{"compound": "aqueous conversion of [Ru(C6H6O7)(H2O)4]⁺ (octahedral, doublet, ligand bound by 1 alcohol O and 1 carboxyl O, protonated at carboxyl O ×2) to [Ru(C6H6O7)(H2O)3]⁺ (octahedral, doublet, ligand bound by 1 alcohol O and 2 carboxyl O, protonated at carboxyl O ×2)", "system": "balanced by liquid water; ligand, in any protonation state: citrate", "method": "PBE0-D3(BJ)/SMD//B3LYP-D4 with no outer waters", "remark": "not checked against measurements", "standard-state Gibbs free energy change (25 °C) [kJ/mol]": -11.5}